AlZnAsS (112̄0) surface (No. 160), 3.9-Å-thick slab | r2SCAN | ionization energy 6.1 eV
ordered KPbAs₀.₅Sb₀.₅ (112̄0) surface (No. 156), 8.8-Å-thick slab | PBEsol | ionization energy 2.4 eV
ordered In₀.₄Ga₀.₂Al₀.₄Sb (100) surface (No. 119), 8.9-Å-thick slab | PBEsol | ionization energy 4.6 eV
ordered InP₀.₅Sb₀.₅ (110) surface (No. 122), 6.6-Å-thick slab | rMS-RPBEl | ionization energy 4.8 eV
CaPbO3 (Pnma), (100) surface, 11.8 Å film | HISS | ionization energy 7.5 eV
SrHF (P4/nmm), (100) surface, 14.3 Å film | LDA | ionization energy 4.1 eV
Cs4KH5, (11-20) film, about 9 Å thick (on the ordered crystal's own axes), with Tl for the outermost Cs | BEEF-vdW | ionization energy 4.2 eV
CdK₂GeSe₄ (100) surface (No. 121), 11.9-Å-thick slab | PBEsol | ionization energy 5.7 eV